DFT results

CaAu2F8 (No. 58); HSE06; calculated min. direct gap 4.74 eV; calculated energy gap including spin-orbit interaction 4.55 eV; calculated spin-orbit-corrected direct band-gap energy 4.58 eV
Ba2ZrH8 (No. 62); HSE06; calculated min. direct gap 4.02 eV; calculated energy gap including spin-orbit interaction 3.84 eV
Mn2RhI6 (C2/m); HSE06; calculated min. direct gap 1.08 eV
C18H22CuN4O8 (No. 2); HSE06; calculated min. direct gap 3.75 eV